DFT results

formula & case & method & remark & common logarithm of the net per-site reaction rate in s⁻¹ at 150 °C, competition from other reactions ignored & common logarithm of the net per-site reaction rate in s⁻¹ at 250 °C, competition from other reactions ignored & common logarithm of the net per-site reaction rate in s⁻¹ at 350 °C, competition from other reactions ignored \\
\hline
amorphous HfO2 film surface with an areal OH density of 6.7/nm² & reaction O-H* + HfCl4 → O-HfCl3* + HCl at a full inhibitor layer of dichlorodimethylsilane (bound by SiMe2Cl2 + H* → SiC2H6Cl* + HCl; 3.3 per nm²), cell footprint 1.19 nm², gas pressure set to 10 Pa & transition-state theory on ωB97M-V//r²SCAN+rVV10 & not checked against measurements; one patch of a glass that a learned potential made; with estimated vibrations & -15.0 & -12.4 & -10.6 \\